{"formula": "ilmenite-type MnSnO3", "sg": "R-3", "case": "+3% biaxial strain in the (0001) plane", "xc": "PET-OMat-S (machine-learned potential)", "strain energy [meV atom⁻¹]": 19.79, "avg. in-plane stress (+ = tension) [GPa]": 8.306}
{"formula": "Zr2CSn MAX phase", "sg": "P63/mmc", "case": "-1.5% biaxial strain in the (0001) plane", "xc": "SevenNet-0 (machine-learned potential)", "strain energy [meV atom⁻¹]": 4.083, "avg. in-plane stress (+ = tension) [GPa]": -2.464}
{"formula": "15R-SiC", "case": "+1.5% biaxial strain in the (0001) plane", "xc": "PET-OMat-S (machine-learned potential)", "strain energy [meV atom⁻¹]": 8.105, "avg. in-plane stress (+ = tension) [GPa]": 8.005}
{"formula": "L10 NiFe", "sg": "P4/mmm", "case": "-1.5% uniaxial strain along [001]", "xc": "CHGNet 0.3.0 (machine-learned potential)", "strain energy [meV atom⁻¹]": 0.281, "uniaxial stress (+ tensile, − compressive) [GPa]": -0.498}
{"formula": "ordered Sn0.3Ge0.4Si0.3", "sg": "Cm", "case": "-1.6% biaxial strain in the (100) plane", "xc": "GFN1-xTB (tight binding)", "strain energy [meV atom⁻¹]": 4.802, "avg. in-plane stress (+ = tension) [GPa]": -1.846}
{"formula": "ordered LaPd2Ga1.5Al1.5", "sg": "P6/mmm", "case": "+2% biaxial strain in the (10-10) plane, other dimensions held", "xc": "PET-OMat-S (machine-learned potential)", "strain energy [meV atom⁻¹]": 10.40, "avg. in-plane stress (+ = tension) [GPa]": 4.225}
{"formula": "MnZrO3", "sg": "R-3", "case": "-1.6% uniaxial strain along [1-100]", "xc": "PET-OMat-S (machine-learned potential)", "strain energy [meV atom⁻¹]": 1.737, "uniaxial stress (+ tensile, − compressive) [GPa]": -2.727}
{"formula": "zinc-blende GaAs", "case": "+1.5% biaxial strain in the (001) plane", "xc": "PBE+D3(BJ)", "strain energy [meV atom⁻¹]": 3.519, "avg. in-plane stress (+ = tension) [GPa]": 1.582}
{"formula": "LiAlH4", "sg": "P-43m", "case": "+0.75% biaxial strain in the (110) plane", "xc": "GGA-PBE", "strain energy [meV atom⁻¹]": 0.163, "avg. in-plane stress (+ = tension) [GPa]": 0.286}
{"formula": "KCoNiIn9", "sg": "P-6m2", "case": "+2.4% biaxial strain in the (10-10) plane, other dimensions held", "xc": "PET-MAD-S 1.6 (machine-learned potential)", "strain energy [meV atom⁻¹]": 9.254, "avg. in-plane stress (+ = tension) [GPa]": 2.478}
{"formula": "ordered W0.5Mo0.5STe", "sg": "P3m1", "case": "+1.5% biaxial strain in the (0001) plane", "xc": "PBE+D3(BJ)", "strain energy [meV atom⁻¹]": 5.830, "avg. in-plane stress (+ = tension) [GPa]": 3.045}
{"formula": "LuTaO4", "sg": "P2/c", "case": "+1.5% uniaxial strain along [100], other dimensions held", "xc": "MACE-MPA-0 (machine-learned potential)", "strain energy [meV atom⁻¹]": 2.300, "uniaxial stress (+ tensile, − compressive) [GPa]": 3.915}